monoclinic HfSTe₃W [Cm, no. 8] by r²SCAN+rVV10 (remark: doubtful: the cell and its end members may not have kept one structure) -> E_mix (ref. WHfTe₄ and WHfS₄, both Cm) 25.30 meV per atom
WHfTe2S2 [Cm] by rSCAN (remark: doubtful: it includes the strain energy of another functional's geometry) -> E_mix (ref. WHfTe₄ and WHfS₄, both Cm) -12.29 meV per atom